Simulation summary

| Compound | Space group | Case | Method | Remark | Result |
|---|---|---|---|---|---|
| an extra Ru atom in amorphous MgAl2O4 | - | charge 0, mean over cells | PBEsol on r2SCAN geometries | not checked against measurements; a learned potential made the glass | migration barrier over 10 Å from the lowest-energy site 3.03 eV |
| wurtzite aluminum nitride | P63mc | complex formed by a Mg-for-Al substitution and H in an interstitial position (Mg_Al–H_i), charge -1, spin 1/2, about Cs symmetry, nucleus: N with 4 Al at 1.89 to 1.92 Å, 2.32 Å from the atom with the most spin | r2SCAN on HSE06 geometries | this charge is never the stable one; in a test radical the isotropic part was over 25% off the all-electron value | a_iso(¹⁴N) 10.0 MHz; dipolar hyperfine coupling T of ¹⁴N (A∥ = A_iso + 2T) 3.06 MHz |
| a-In–Ga–Zn–O with cation ratio In:Ga:Zn = 5:1:6 | - | O atom (neighbours Ga at 1.85 Å (which has 4 O), Zn at 1.97 Å (4 O), Zn at 2.10 Å (4 O), In at 2.24 Å (6 O); 3.59 Å from the defect) at an O vacancy (charge 0; the missing O was bonded to 2 In and 2 Zn; nearest metals In at 1.8 Å, In at 1.9 Å, Zn at 2.0 Å, Zn at 2.6 Å and Ga at 3.7 Å) | HSE06 ΔSCF on r2SCAN geometries | not checked against measurements; a learned potential made the glass | ΔEB(O 1s) with respect to the pristine-film O average 0.73 eV |
| gas-phase reaction InCl3 + H2O2 → In(OOH)Cl2 + HCl | - | - | collision-limit rate theory on PW6B95-D3(BJ)//ωB97X-D3(BJ) | the same calculation in ωB97M-V missed its lab check on rates; no saddle was found, and the real rate may be far lower | log10 rate constant (upper bound, cm3 molecule-1 s-1, 100 °C, high-P limit) -21.1; log10 rate constant (upper bound, cm3 molecule-1 s-1, 200 °C, high-P limit) -18.6; log10 rate constant (upper bound, cm3 molecule-1 s-1, 300 °C, high-P limit) -17.0; log10 rate constant (upper bound, cm3 molecule-1 s-1, 400 °C, high-P limit) -15.8 |
| a-InZnO (In:Zn = 5:1) | - | In atom (bonded to 6 O; 3.28 Å from the defect) at interstitial H (charge +1; as a hydroxyl; nearest metals Zn at 2.3 Å, Zn at 2.3 Å, In at 2.5 Å, In at 2.6 Å and In at 2.7 Å) | DFT-r2SCAN | not checked against measurements; a learned potential made the glass; without the cell's charged background, about 0.2 eV higher per unit of positive charge; with the core hole its sign may differ | initial-state contribution to the In 1s binding energy shift from the average over In atoms in the defect-free film 0.05 eV; In 1s BE shift (initial state only, same atom, defective minus pristine) 0.06 eV |
| gas-phase protonolysis of the In–Cp bond in CpIn by N2H4, giving In(NH2NH) + CpH | - | - | PW6B95-D3(BJ)//ωB97X-D3(BJ) | the same calculation in ωB97M-V missed its lab check on activation energies; the saddle lies below the separated products | singlet TS enthalpy relative to isolated reactants (T = 298 K) 111.6 kJ/mol |
| a-InZnO (In:Zn = 1:1) | - | O atom (neighbours Zn at 1.95 Å (which has 4 O), Zn at 1.95 Å (4 O), In at 2.08 Å (6 O), In at 2.53 Å (5 O); 2.95 Å from the defect) at an O vacancy holding one H (charge -1; as H on metal; the missing O was bonded to 1 In and 2 Zn; nearest metals Zn at 1.7 Å, Zn at 1.9 Å, In at 2.1 Å, Zn at 3.3 Å and Zn at 3.5 Å) | LAK on r2SCAN geometries | such values missed their lab check; a learned potential made the glass; it may ionize in a larger cell; metals trap two of the electrons, and in HSE06 such forms are almost never as stable as charge +1 | ¹⁷O C_Q 2.41 MHz; electric field gradient asymmetry parameter 0.51 |
| TiO2 (amorphous) | - | reaction Ti-O + CH3OH → Ti-OCH3 + H-O of one molecule with one Ti-O bond, attack at the Ti of one TiO6 unit, 1.95 Å bond taken as typical, leaving O shared by 3 Ti at 107° and 135° to this bond | r2SCAN+rVV10 | this method missed its lab check on reaction energies; a learned potential made the glass; other bonds change too; the search is unsure in glasses with a metal; the attacked bond doesn't fully break | reaction energy ΔE referenced to the isolated molecule and the bare glass, negative if favorable 2.47 eV |
| gaseous Ag(MeCp) | - | name: (methylcyclopentadienyl)silver | binary-encounter-Bethe (BEB) theory on G0W0 levels//ωB97X-D3(BJ) | not checked against measurements | total electron impact ionisation cross-section at 8 eV 0.363 Å²; total electron impact ionisation cross-section at 10 eV 1.48 Å²; total electron impact ionisation cross-section at 12 eV 2.58 Å²; total electron impact ionisation cross-section at 15 eV 5.36 Å²; total electron impact ionisation cross-section at 20 eV 10.1 Å²; total electron impact ionisation cross-section at 30 eV 16.6 Å² |
| Hf0.5Zr0.5O2 on Si(001) with an interfacial SiO2 layer | - | Si atom (bonded to 1 H at 1.45 Å and 3 O at 1.59 to 1.69 Å; bonded to the added H; 2.3 Å into the amorphous SiO2 from the SiO2/Hf0.5Zr0.5O2 interface nearest the channel's lower face) at interstitial H (charge -1; 2.5 Å into the amorphous SiO2 from the SiO2/Hf0.5Zr0.5O2 interface nearest the channel's lower face) in a stack | PBEsol ΔSCF on HSE06 geometries | atoms' shifts narrowly missed their lab check; one small model of the interface; atoms move off their sites; the frozen core made Si's shifts 12% too large in test molecules | Si 2p core-level shift relative to the same atom in the defect-free structure -1.11 eV; Si 2p initial-state shift referenced to the same atom without the defect -1.05 eV; final-state term of ΔEB(Si 2p) relative to the same atom in the defect-free model -0.06 eV |
| reaction Cu(hfac)(vtms)* → Cu(hfac)* + vtms* on Al-terminated θ-CuAl2(001) precovered with 1.6 hfac per nm² | - | 1.83 nm² cell, hfac: hexafluoroacetylacetonate, vtms: vinyltrimethylsilane, SiC5H12 | optB88-vdW//rev-vdW-DF2 | the same calculation in rev-vdW-DF2 missed its lab check on clean surfaces' barriers; the surface itself rearranges; the layer rearranges into a higher form than its reference, and a lower one may exist; further bonds break past the saddle | Ea from the adsorbed reactant 0.89 eV; transition-state energy referenced to the vapour-phase reactant -2.10 eV |
| monoclinic gallium(III) oxide | - | complex formed by a S-for-O substitution and H in an interstitial position (S_O–H_i), O site type: 3 × Ga at mean 1.91 Å, spin polarization 0 μB at q = +3 and 1 μB at q = +2 | DFT-HSE06 | a lower electronic state was found; one charge is never the lowest (negative U); the pair isn't bound at some charges; one vibration describes it poorly; the host also self-traps holes; from an extrapolated curve; such barriers missed their lab check, and real ones can be far lower | activation barrier for capture of a hole at charge +2, Marcus model 0.06 eV |
| clean Ge(001)-2×1 | - | reaction PCl3(g) → PCl2* + Cl* (dissociative adsorption; the two halves go to facing atoms of two dimer rows) at whichever two nearby dimer atoms give the lowest path (bare Ge and bare Ge), 2.56 nm² cell | RPBE//r2SCAN+rVV10 | not checked against measurements | binding energy before reaction (negative if bound) 0.08 eV; E(product) − E(separated reactants) -0.96 eV; energy of reaction from isolated reactants to product, at the best site identified -0.88 eV |
| baddeleyite (zirconium dioxide) | - | complex formed by a Si-for-Zr substitution and a Ti-for-Zr substitution (Si_Zr–Ti_Zr), q = -1, S = 1/2, approximately C1 symmetry | DFT-HSE06 | - | N↑ − N↓ summed over all O atoms 0.08 electrons; N↑ − N↓ summed over all Si atoms 0.00 electrons; N↑ − N↓ summed over all Ti atoms 0.90 electrons; N↑ − N↓ summed over all Zr atoms 0.02 electrons |
| the gas-phase reaction HfF(OMe)3 → Hf(OMe)3 + F | - | - | a collision-limit estimate on ωB97M(2)//PBE0-D3(BJ) | not checked against measurements | log10(k∞,max/s⁻¹) at 200 °C -54.6; log10(k∞,max/s⁻¹) at 300 °C -41.9; log10(k∞,max/s⁻¹) at 400 °C -33.0 |
| Cu adatom on Cu(1 ML)/Pt(111), pseudomorphic | - | - | r2SCAN+rVV10 | the added element's arrangement is assumed | distance to the closest Cu atom at the transition state for the easiest surface hop 2.30 Å; height h at the TS of the most favorable hop, above the top atom of the clean surface 1.60 Å; q_Bader at the saddle point of the easiest hop -0.02 e; absolute value of the Hirshfeld-projected spin moment on the adatom, easiest-hop TS 0.00 μ_B |